Computed values

VPt5 in Cmmm was studied in OFR2, where its density equals 19.35 g/cm³ and its states at Fermi level equals 1.20 per eV per atom. Within r2SCAN, HgCrO4 in Cmcm is found to have a density of 5.84 g/cm³, an energy above competing phases of -19 meV/atom and a cohesive energy of 3.85 eV/atom. As measured, HgCrO4 (monoclinic) has a density of 6.06 g/cm³ (298 K).